In3PtRh2Y3 (space group No. 189); r²SCAN; In quadrupolar coupling magnitude: 51.4 MHz; position of the highest-frequency peak in the indium NQR spectrum: 8.51 MHz
Cs2LiMnCl6 (space group C2/m); r2SCAN+U+rVV10; Li quadrupolar coupling magnitude: 0.068 MHz; position of the highest-frequency peak in the lithium NQR spectrum: 0.036 MHz; principal component of the electric field gradient at the manganese site: -4.77 ×10²¹ V/m²; Mn quadrupolar asymmetry parameter ηQ: 0.02; Mn quadrupolar coupling magnitude: 38.0 MHz; position of the highest-frequency peak in the manganese NQR spectrum: 11.4 MHz
CuCa2O3 (space group No. 71); r²SCAN; Cu quadrupolar coupling magnitude: 12.5 MHz; position of the highest-frequency peak in the copper NQR spectrum: 6.28 MHz
Al2IrHf (space group No. 63); r²SCAN; Al quadrupolar coupling magnitude: 6.12 MHz; position of the highest-frequency peak in the aluminum NQR spectrum: 1.82 MHz
RhCoMn2Ti2Ge2 (space group No. 115); r²SCAN; Co quadrupolar coupling magnitude: 5.08 MHz; position of the highest-frequency peak in the cobalt NQR spectrum: 1.09 MHz; principal component of the electric field gradient at the rhodium site: 1.00 ×10²¹ V/m²; Rh quadrupolar asymmetry parameter ηQ: 0.00; principal component of the electric field gradient at the germanium site: 0.77 ×10²¹ V/m²; Ge quadrupolar asymmetry parameter ηQ: 0.97
Al2Ir3La (space group No. 191); r²SCAN; Al quadrupolar coupling magnitude: 10.1 MHz; position of the highest-frequency peak in the aluminum NQR spectrum: 3.02 MHz
ReLi2O3 (space group No. 167); r²SCAN; Re quadrupolar coupling magnitude: 353 MHz; position of the highest-frequency peak in the rhenium NQR spectrum: 106 MHz; principal component of the electric field gradient at the oxygen site: 6.94 ×10²¹ V/m²; O quadrupolar asymmetry parameter ηQ: 0.05; O quadrupolar coupling magnitude: 4.30 MHz; position of the highest-frequency peak in the oxygen NQR spectrum: 1.29 MHz
Y2GeMoO8 (space group No. 82); r²SCAN; Mo quadrupolar coupling magnitude: 6.64 MHz; position of the highest-frequency peak in the molybdenum NQR spectrum: 1.99 MHz
ZrBa2O4 (space group No. 55); r²SCAN; Zr quadrupolar coupling magnitude: 60.3 MHz; position of the highest-frequency peak in the zirconium NQR spectrum: 16.1 MHz
ordered Hf0.5Ti0.5Mn (space group No. 123); r²SCAN; Ti quadrupolar coupling magnitude: 3.30 MHz; position of the highest-frequency peak in the titanium NQR spectrum: 0.706 MHz; principal component of the electric field gradient at the manganese site: -1.46 ×10²¹ V/m²; Mn quadrupolar asymmetry parameter ηQ: 0.66; Mn quadrupolar coupling magnitude: 11.6 MHz; position of the highest-frequency peak in the manganese NQR spectrum: 3.26 MHz
NbNiSe2 (space group P21/c); r2SCAN+rVV10; Nb quadrupolar coupling magnitude: 62.7 MHz; position of the highest-frequency peak in the niobium NQR spectrum: 10.3 MHz
(N2H6)Cl2 (space group Pa-3); r2SCAN+rVV10; H quadrupolar coupling magnitude: 0.155 MHz; position of the highest-frequency peak in the hydrogen NQR spectrum: 0.119 MHz; principal component of the electric field gradient at the chlorine site: -2.47 ×10²¹ V/m²; Cl quadrupolar asymmetry parameter ηQ: 0.00; Cl quadrupolar coupling magnitude: 4.88 MHz; position of the highest-frequency peak in the chlorine NQR spectrum: 2.44 MHz